RuNiAl2 (P4/mmm), -2% isotropic strain within the (110) plane by GGA-PBEsol => strain perpendicular to the (110) plane 1.227 %
HfZrTi2O8 (P-4m2), -2.4% biaxial strain in the (110) plane by GGA-PBEsol => strain perpendicular to the (110) plane 2.858 %
SnPbGe2 (P-4m2), -0.5% isotropic strain within the (110) plane by GGA-PBEsol => strain perpendicular to the (110) plane 0.498 %
VF2Cl (P4/mmm), +1.5% isotropic strain within the (110) plane by GGA-PBE => strain perpendicular to the (110) plane -1.329 %
CuNi4GaSe8 (F-43m), -0.75% isotropic strain within the (110) plane by GGA-PBEsol (remark: doubtful) => strain perpendicular to the (110) plane 0.736 %
Nb6PtPd (P4/mmm), +1% isotropic strain within the (110) plane by GGA-PBE => strain perpendicular to the (110) plane -1.025 %
HfTiZr2O8 (I-42m), -0.75% isotropic strain within the (110) plane by GGA-PBE => strain perpendicular to the (110) plane 0.983 %
AgCuIn4 (I422), -3% isotropic strain within the (110) plane by GGA-PBEsol => strain perpendicular to the (110) plane 2.857 %